[RPBE on r²SCAN geometries] (100)-oriented Si slab with a 2×1 reconstruction and every dimer atom singly terminated by Br, one impact of a neutral 25 eV Br atom, incident along the normal, aimed at a point 0.1 Å from the highest Si atom, on a line that passes 0.77 Å from Br 2.1 Å above the top and 0.10 Å from Si at the top, slab at 0 K, at the moment of the greatest force on the projectile (remark: not checked against measurements; one trajectory, not a mean): PE vs. resting slab + distant projectile = 10.57 eV